DFT results

* free-standing ZrO$_2$ slab (parent phase: tetragonal P42/nmc, orientation: (001), cation layers: 4), indexed on a 3.6 × 3.6 × 5.2 Å cell, with 2 × (O replaced by 2 F) on each face per 26 Å² cell: PBEsol on r2SCAN+rVV10 geometries (remark: not checked against measurements; the film left that phase as it relaxed, and what it became depends on the search) area-normalized excess energy ΔE/2A (average of both faces, relative to the crystal and free HF and H$_2$O at 0 K) -1.227 J/m2, energy with respect to the bulk monoclinic (P21/c) phase and isolated HF and H$_2$O molecules at 0 K -416.2 meV per cation, reaction energy ΔE$_r$ of the pristine film with HF, releasing H$_2$O, per O replaced by 2 F (negative if favourable) -2.069 eV, unsigned vacuum potential jump ΔV$_{vac}$ between opposite faces 0.00 eV